DFT results

(110)-oriented Pb₂SSe surface in P4mm, No. 99, 12.3 Å thin film by DFT (PBE) -> E_vac − E_VBM 4.52 eV